First-principles data

Q: What does r²SCAN give for Rh2Pt7 in P-31m?
A: The total magnetic moment per atom is 0.6 μB/atom.

Task: estimate the r²SCAN result for Ba₃InAs₃ in Pnma.
Answer: total magnetic moment per atom 0.0 μB/atom

Task: estimate the r²SCAN result for Co₄MnS₈ in C2/m.
Answer: total magnetic moment per atom 0.3 μB/atom

Task: estimate the r²SCAN result for NbP in I4₁md.
Answer: total magnetic moment per atom 0.0 μB/atom

Task: estimate the r²SCAN result for NaBa2InO4 in P4/mmm.
Answer: total magnetic moment per atom 0.0 μB/atom

Task: estimate the HSE06 result for Mg5SeS4 in I4/mmm.
Answer: total magnetic moment per atom 0.0 μB/atom

Task: estimate the r2SCAN+rVV10 result for ScNbNi2Sn2 in R3m.
Answer: total magnetic moment per atom 0.0 μB/atom

Task: estimate the HSE06+D3 result for CdBeS2 in I-42d.
Answer: total magnetic moment per atom 0.0 μB/atom

Task: estimate the r²SCAN result for NdHf₄N₆ in Cmcm (remark: 4f moments left out).
Answer: total magnetic moment per atom 0.0 μB/atom

Task: estimate the r²SCAN result for Th₂S₃ in Pnma (remark: the magnetic order is undecided).
Answer: total magnetic moment per atom 0.1 μB/atom

Task: estimate the r²SCAN result for LiLa₃Ge₃ in Cmcm (remark: the magnetic order is undecided).
Answer: total magnetic moment per atom 0.2 μB/atom

Q: What does r²SCAN give for MgAgAl in Amm2?
A: The total magnetic moment per atom is 0.0 μB/atom.

Task: estimate the HSE06 result for BiSbO₄ in Pnna.
Answer: total magnetic moment per atom 0.0 μB/atom

Q: What does r2SCAN+rVV10 give for Zr₃AsTe₃ in Cm?
A: The total magnetic moment per atom is 0.0 μB/atom.

Task: estimate the r²SCAN result for KLaSe₄ in P4/nbm.
Answer: total magnetic moment per atom 0.0 μB/atom

Q: What does r²SCAN give for Sr₃Ga₃Ge₂TaO₁₄ in P321?
A: The total magnetic moment per atom is 0.0 μB/atom.

Q: What does r²SCAN give for Mo₆GeSi in Pm-3?
A: The total magnetic moment per atom is 0.0 μB/atom.

Q: What does HSE06+D3 give for PbSbO₂I in Cmcm?
A: The total magnetic moment per atom is 0.0 μB/atom.

Q: What does r2SCAN+rVV10 give for Ga₄Bi₃As in P-43m?
A: The total magnetic moment per atom is 0.0 μB/atom.

Task: estimate the r2SCAN+rVV10 result for Nd₂Te₅ in Cmcm (remark: 4f moments left out).
Answer: total magnetic moment per atom 0.0 μB/atom

Task: estimate the r²SCAN result for Fe5Ir in Cmmm.
Answer: total magnetic moment per atom 2.4 μB/atom

Task: estimate the r²SCAN result for LiBaSb in P6₃/mmc.
Answer: total magnetic moment per atom 0.0 μB/atom

Q: What does HSE06 give for CdSb₂O₆ in P-31m?
A: The total magnetic moment per atom is 0.0 μB/atom.

Q: What does LDA give for Ga2SnTe in I-42d?
A: The total magnetic moment per atom is 0.0 μB/atom.